Simulation summary

Calculations on NbNi4Pb (P4/nmm) with DFT-r2SCAN yield a theoretical density of 9.69 g cm⁻³, a cohesive energy per atom of 4.79 eV atom⁻¹ and a density of states at the Fermi energy of 0.384 per eV per atom. Calculations on Al8HgIr8Rh (P4/nmm) with DFT-r2SCAN yield a theoretical density of 13.66 g cm⁻³, a decomposition energy ΔEd (compound minus competing phases) of 22 meV per atom, a cohesive energy per atom of 6.00 eV atom⁻¹ and a density of states at the Fermi energy of 0.19 per eV per atom. Calculations on Cs3N8O8Sc8Zr4 (P3) with r²SCAN+rVV10 yield a theoretical density of 5.19 g cm⁻³, a decomposition energy ΔEd (compound minus competing phases) of 40 meV per atom, a cohesive energy per atom of 6.56 eV atom⁻¹ and a density of states at the Fermi energy of 0.12 per eV per atom. Calculations on Cr3Fe2O12 (R-3) with r²SCAN+U+rVV10 yield a theoretical density of 3.09 g cm⁻³ and a decomposition energy ΔEd (compound minus competing phases) of 21 meV per atom.